DFT results

Q: What does r2SCAN meta-GGA give for Ta3O8(001) (Pmma)?
A: The surface energy σ is 0.69 J/m2.

Q: What does r²SCAN+rVV10 give for La4CoCu3(001) (Pm)?
A: The surface energy σ is 1.11 J/m2.

Task: estimate the r2SCAN meta-GGA result for MgAl2SiN4(110) (I-42m).
Answer: surface energy σ 2.37 J/m2

Task: estimate the r2SCAN meta-GGA result for La2Pt4B(20-3) (C2/m).
Answer: surface energy σ 0.99 J/m2

Q: What does r²SCAN+rVV10 give for BaAuGa(100) (P2_13)?
A: The surface energy σ is 0.93 J/m2.

Q: What does r²SCAN+rVV10 give for ordered Ga0.5Al0.5Sb(001) (P-4m2)?
A: The surface energy σ is 0.84 J/m2.

Q: What does r²SCAN+rVV10 give for Ca2Ni3O8(310) (C2/m) (nonmagnetic calculation)?
A: The surface energy σ is 1.69 J/m2.

Q: What does r2SCAN meta-GGA give for Ni2ZnGe2(10-10) (P-3m1) (nonmagnetic calculation)?
A: The surface energy σ is 1.10 J/m2.